Simulation summary

Q: What does MACE-MPA-0 (machine-learned potential) give for Mn2Co3Si (space group P63/mmc)?
A: The minimum optical phonon frequency ω_min at the Γ point (imaginary modes negative) is 91.92 1/cm.

Q: What does rVV10 give for C5H5NO3S (space group P2_1/c, no. 14) (at 2 GPa)?
A: The minimum optical phonon frequency ω_min at the Γ point (imaginary modes negative) is 28.74 1/cm.

Q: What does SevenNet-0 (machine-learned potential) give for AuAgPd8 (space group P2/m, no. 10)?
A: The minimum optical phonon frequency ω_min at the Γ point (imaginary modes negative) is 41.92 1/cm.

Task: estimate the DFT-PBEsol result for TlRb2As (space group Amm2, no. 38).
Answer: minimum optical phonon frequency ω_min at the Γ point (imaginary modes negative) 43.88 1/cm